Simulation summary

According to HSE06@PBE, rhombohedral Ag₃NbS₃Te (R3m) has a computed band gap of 2.5 eV.
At the DFT (PBEsol) level, the (100) surface of Si5C (Imm2) (5.3 Å film) shows an average nearest-neighbor distance of 2.025 Å, a film thickness measured between the outermost atomic centers of 4.270 Å and a minimum atomic pair distance r_min of 1.802 Å.
According to DFT (PBEsol), neutral antisite titanium on the silicon sublattice (Ti_Si) in sphene (CaO₅SiTi) (C2/c) (32 atoms per supercell) has a mean outward displacement of first-shell atoms from the defect site of 0.153 Å and a largest atomic shift in the host crystal of 0.186 Å.
According to SevenNet-l3i5 (machine-learned potential), orthorhombic AgCuO₄ (Imma) (remark: doubtful: it relaxed to a cell whose proportions differ from the given one's by over 8%; without LO-TO splitting) has a maximum zone-center phonon frequency (no LO-TO splitting) of 574 1/cm.
At the DFT (PBEsol) level, the (001) surface of MoGe2 (Pnma) (8.5 Å film) shows a density of states within about 0.2 eV of the Fermi energy of 0.488 states/eV per atom.
At the r2SCAN+SOC level, monoclinic AlAs₃Ga₂InSb (Cm) (remark: doubtful: it includes the strain energy of another functional's geometry) shows an energy of mixing ΔE_mix (reference states: InGa₃As₃Sb and InAl₃As₃Sb, both in space group Cm) of 12.78 meV per atom.
At the DFT (LDA) level, monoclinic Mo₄S₃Se₄Te (Pm) shows a heat of formation of -0.8 eV per atom.
At the revPBE level, cubic ITl(001) surface (Fm3̄m) (7.1 Å thin film) shows a surface energy per unit area of 0.0 J/m^2.
At the hybrid DFT (HSE06) level, Na2AlGaSi4O12 (C2) shows a computed band gap of 6.5 eV.
At the DFT (LDA) level, a 2D slab of tetragonal InP (P4/nmm) (4-layer) shows a computed band gap of 0.0 eV. In experiments on bulk InP (phase not stated), the band gap is 1.34 eV (direct, optical).
According to HSE06@PBE, corundum-type Ga₂O₃(0001) surface (6.7 Å thin film) has an E_vac − E_CBM of 3.7 eV. As measured, Ga2O3 (C2/m) has an electron affinity of 4 eV (approximate).
According to PET-MAD-S 1.6 (machine-learned potential), cubic Ge₇Si (P4̄3m) has an ω_max(Γ) of the simulation cell of 370.2 1/cm and a mixing energy relative to Si and Ge in the Fd3̄m structure of 1.501 meV per atom.